| formula | case | method | remark | monolayer thickness (from the uncoated surface's top atom to the molecules', not counting H) [Å] |
|---|---|---|---|---|
| bare Rh(111) | ordered monolayer of the carboxylic acid C3H6O2 (R-COOH → RCOO* + ½ H2, R = ethyl), 4.02 molecules per nm², 1 per cell | rev-vdW-DF2 | this kind of calculation missed its lab check | 4.3 |
| clean Al(111) | ordered monolayer of the phosphonic acid C2H7O3P (R-PO(OH)2 → RPO3H* + ½ H2, R = ethyl), coverage 4.15 molecules nm⁻², 2 per surface cell | rev-vdW-DF2 | this kind of calculation missed its lab check | 4.9 |